First-principles data

[r2SCAN] Y5Al4 (P2_1/c): theoretical bandgap energy = 0.00 eV
[r²SCAN+rVV10] RbPbPrBr6 (P-31c): DOS effective mass m_d* of the conduction band = 18 m_0, effective conduction band density of states (300 K) = 1.9e+21 per cm³, splitting between the lowest and second-lowest conduction bands = 0.00 eV, hole effective mass = 9.5 m_0, hole DOS mass m_dh = 14 m_0, effective valence band density of states (300 K) = 1.3e+21 per cm³
[HSE06] C15H16N2OS (P2_1): theoretical bandgap energy = 4.25 eV
[r2SCAN] MoRh2Zn (P4/mmm): volume-normalised absorption cross-section of a small spherical particle in water over 400–700 nm = 10 μm²/μm³, volume-normalised absorption cross-section of a small spherical particle in water over 700–1350 nm = 3.9 μm²/μm³
[r2SCAN] Tb2Rh3Sn5 (Cmc2_1): plasma frequency = 3.19 eV, rms band velocity at the Fermi level = 4.49 ×10⁵ m/s, ρ_0λ product = 23.2 ×10⁻¹⁶ Ω m², minimum plasma energy ħω_p = 1.45 eV, largest intraband plasma frequency = 4.81 eV, product of bulk resistivity and mean free path (ρ_0λ) along the optimal axis = 10.8 ×10⁻¹⁶ Ω m²
[r2SCAN] KEr2Cu3Se5 (Cmcm): a-axis electron effective mass = 0.24 m_0, electron effective mass along the b axis = 0.91 m_0, c-axis electron effective mass = 1.2 m_0
[r²SCAN+U+rVV10] KHg2MnCl8 (P-1): hole eff. mass (9° from [1−10]) = 4.4 m_0, valence-band hole effective mass at an angle of 10° to the reciprocal axis c* = 6.3 m_0, hole eff. mass (11° from [110]) = 33 m_0
[r²SCAN+rVV10] CaV2O2F8 (C2/m): hole DOS mass m_dh = 11 m_0, effective valence band density of states (300 K) = 8.9e+20 per cm³, splitting of the top two valence bands = 0.00 eV
[r²SCAN+rVV10] CuMgInTe3 (Cm): electron effective mass along the b axis = 0.13 m_0, c-axis electron effective mass = 0.13 m_0, effective mass of electrons normal to the (100) plane = 0.16 m_0
[r2SCAN] ScPtAlSi (Cmc21): N(E_F) = 0.25 per eV per atom
[r2SCAN] MgNi2H3 (Cmce): volume-normalised absorption cross-section of a small spherical particle in water over 400–700 nm = 13 μm²/μm³, volume-normalised absorption cross-section of a small spherical particle in water over 700–1350 nm = 14 μm²/μm³
[r2SCAN] SrCu2Sb2 (C2/m): interband ε_2 averaged over 800–2500 nm = 20
[r2SCAN] KTlAgF6 (C2): effective valence band density of states (300 K) = 6.9e+20 per cm³, splitting between the top valence band and the next same-spin band = 0.93 eV, absolute energy difference between the majority- and minority-spin VBMs = 0.13 eV
[HSE06] Yb4OCl6 (P63mc): theoretical bandgap energy = 3.02 eV
[HSE06] Nd2OsO5 (I4/m) (remark: 4f moments left out): largest sphere-integrated Os moment magnitude = 0.65 Bohr magnetons
[r2SCAN] breithauptite (NiSb) (P63/mmc): Ni-3d N(E_F) per eV per Ni atom = 0.43, Sb-5s N(E_F) per eV per Sb atom = 0.071, Sb-5p N(E_F) per eV per Sb atom = 0.31